EAM (force field) run on Fe2CoAl in P4/mmm (remark: doubtful: it relaxed to a cell whose proportions differ from the given one's by over 8%) finished: cell volume per atom = 12.4 A^3/atom
DFT-r2SCAN run on SnGeAs2 in I-42d (remark: doubtful: it relaxed to a cell whose proportions differ from the given one's by over 8%) finished: cell volume per atom = 25.6 A^3/atom
DFT-PBEsol run on TiSiO4 in P2, uniaxial strain ε = -0.8% along [010] finished: maximum first-shell O–neighbour separation r_max = 1.813 angstrom, mean transverse strain ε_trans = 0.025 %
DFT-PBEsol run on SiO2 in P1 finished: a = 4.938 angstrom, length of lattice vector b = 7.111 angstrom, cell parameter along the c axis = 7.119 angstrom, crystallographic density Dx = 1.927 g/cm3, ⟨dNN⟩ = 1.622 angstrom, d_min(Si–any atom) = 1.611 angstrom [measured: density 2.281 g/cm³ (α-tridymite, triclinic (pseudo-orthorhombic))]
CHGNet 0.3.0 (machine-learned potential) run on WMoS3O in Imma finished: cell volume per atom = 17.6 A^3/atom
DFT-PBE run on V2CN in P4/mmm finished: density of states N(E) averaged over approximately EF ± 0.2 eV = 0.673 states/eV per atom, mean Fermi velocity ⟨vF⟩ = 4.431 10⁵ m/s
DFT (LDA) run on GeSb2Se4 in I-4m2 finished: E_form = -0.12 eV per atom
DFT-PBEsol run on Si2N2O in Cmc21, +2.4% biaxial strain in the (001) plane, other dimensions held (remark: doubtful) finished: total energy per atom referenced to zero strain = 15.57 meV/atom
DFT (LDA) run on SiGe3 in P-4m2, ε_biax = +1.2% in the (001) plane finished: cell volume per atom = 21.5 A^3/atom
DFT-r2SCAN run on InAlP2 in P-4m2 finished: cell volume per atom = 23.0 A^3/atom
DFT-PBEsol run on VS2, two-dimensional crystal (remark: doubtful) finished: density of states N(E) averaged over approximately EF ± 0.2 eV = 0.472 states/eV per atom
RPBE run on La5In3 in P6_3/mcm (remark: doubtful: it includes the strain energy of another functional's geometry) finished: E_form = -0.36 eV per atom
DFT-PBEsol run on CoCrS2Br2, two-dimensional crystal, both in-plane lattice constants changed by -1.6% finished: magnetic moment per atom = 0.49 μB per atom
DFT-PBE run on Ca3Ag3P2Bi in P-6 (remark: doubtful) finished: polycrystalline shear modulus in the Voigt-Reuss-Hill approximation = 31.79 GPa, aggregate Young's modulus Y (VRH) = 80.63 GPa, c11 = 99.19 GPa, c12 = 36.94 GPa, c13 = 37.28 GPa, c33 = 100.7 GPa
r2SCAN+rVV10 run on Sn2Ge2SSe3 in Pm finished: E_form = -0.36 eV per atom
rigid-ion Morse (force field) run on SnTi3O8 in P3m1 finished: cell volume per atom = 24.6 A^3/atom
rigid-ion Morse (force field) run on Li8SnO6 in P6_3cm finished: polycrystalline shear modulus in the Voigt-Reuss-Hill approximation = 21.16 GPa, aggregate Young's modulus Y (VRH) = 59.39 GPa, c11 = 125.2 GPa, c12 = 100.9 GPa, c13 = 75.87 GPa, c33 = 165.1 GPa
DFT-PBE run on BeZnO2 in P3m1, -0.75% biaxial strain in the (0001) plane finished: cell volume per atom = 9.5 A^3/atom
DFT-PBE run on Ge2Bi2Te5 in R3m finished: calculated band gap = 0.21 eV
PBEsol+D3 run on Cu2AsBr in P3m1 (remark: doubtful: it includes the strain energy of another functional's geometry) finished: E_form = -0.01 eV per atom
DFT-r2SCAN run on In4Al2N5Sb in Cm finished: crystallographic density Dx = 5.753 g/cm3, ⟨dNN⟩ = 2.047 angstrom, a = 21.59 angstrom, length of lattice vector b = 3.282 angstrom, cell parameter along the c axis = 5.792 angstrom, interaxial angle β in the conventional cell = 97.36 °
DFT-PBE run on Nb4Mo6Mn5 in P4_2/mnm finished: a = 9.499 angstrom, cell parameter along the c axis = 4.947 angstrom
SevenNet-l3i5 (machine-learned potential) run on CuPdNiGa in F-43m finished: c11 = 165.9 GPa, c12 = 169.1 GPa, c44 = 65.92 GPa
DFT-r2SCAN run on TaNbMo4P6 in Cm, under biaxial strain of -4.5% in the (100) plane, other dimensions fixed finished: total energy per atom referenced to zero strain = 115.9 meV/atom, average in-plane stress (tensile positive) = -30.66 GPa